Computed values

| Compound | Symmetry | System | Functional | Surface energy [J m-2] | lab value |
|---|---|---|---|---|---|
| hexagonal AlZn4Pt2Si | P-6m2, hexagonal | (11-20)-oriented surface, 4.2 Å thick | r2SCAN | 1.32 | - |
| anatase TiO2 | I41/amd | (101) surface, 14.0 Å film | HSE06 | 0.58 | TiO2 (anatase, I41/amd): mean surface energy = 0.74 J/m² (anhydrous surface) |